* 4H-SiC (P63mc), Tc on Si's site, on the quasi-cubic site of Si, net spin 2 μB at charge +1 and 1 μB at charge 0: HISS + one-dimensional multiphonon theory with HSE06 coupling (remark: from an extrapolated curve; other routes probably dominate; depends on where the coupling is taken; such values missed their lab check badly, and real capture can be far faster) electron capture cross section by direct multiphonon emission at 300 K for the defect in charge state +1 1.3e-23 cm²
* Si, antimony on a lattice site neighboring a hydrogen interstitial (Sb_Si–H_i), total spin moment of 0 μB in the +2 charge state and 1 μB in the +1 charge state: r2SCAN + one-dimensional multiphonon theory with HSE06 coupling (remark: one charge is never the lowest (negative U); the pair isn't bound at some charges; other routes probably dominate; such values missed their lab check badly, and real capture can be far faster) direct NMP hole capture cross section, 300 K, charge state +1 1e-21 cm²
* alpha-quartz SiO2, gallium replacing silicon (Ga_Si), total spin moment of 1 μB in the 0 charge state and 0 μB in the -1 charge state: HISS + one-dimensional multiphonon theory with HSE06 coupling (remark: the carrier changes its orbital on the way; from an extrapolated curve; other routes probably dominate; near or past the s-wave limit, so it only shows fast capture; such values missed their lab check badly, and real capture can be far faster) direct NMP hole capture cross section, 300 K, charge state -1 4.6e-13 cm²
* GaN, boron replacing gallium neighboring the gallium vacancy (B_Ga–V_Ga), net magnetization 1 μB (q = +2), 0 μB (q = +1), metastable geometry for q = +1: DD-r2SCAN + one-dimensional multiphonon theory with HSE06 coupling (remark: the same atoms are lower as another defect; the spin is unsure; may be a broken-symmetry spin state; such values missed their lab check badly, and real capture can be far faster) direct NMP hole capture cross section, 300 K, charge state +1 4.5e-18 cm²